DFT results

1. GeSe2 [Fdd2], (111) surface: r2SCAN surface formation energy 0.15 J/m2
2. Sr₃In₂P₄ [Pnnm, orthorhombic], temperature: 600, bands: hse06, carriers: electrons, doping: 19: phonons at Γ and the response to a field (r2SCAN+rVV10) static relative permittivity supplied to AMSET 15.7, effective energy of the polar optical phonons 31 meV
3. Hg2Cd2ZnTe5 [I-4m2]: r2SCAN net magnetic moment μ 0.00 μB per atom
4. Hf2TiO6 [Pbcn]: r2SCAN+rVV10 elastic shear modulus 63 GPa, elastic modulus (E) 164 GPa
5. CsK₂Sc(PO₄)₂ [P3̄m1, trigonal]: r2SCAN (remark: without LO-TO splitting) highest phonon wavenumber at q = 0 (without LO–TO splitting) 1164 cm^-1
6. CuAl2-type Ta2Ni [I4/mcm], (111) surface, no spin: r2SCAN workfunction 4.23 eV
7. CaRh2O4 [Pnma]: r2SCAN0 calculated bandgap energy 3.93 eV
8. Nb₄GaC₂ [Cmcm, orthorhombic]: phonons alone in r2SCAN, at 300 K electronic mean free path ℓ at room temperature 4.6 nm, phonon-limited electrical resistivity at room temperature 44.76 μΩ·cm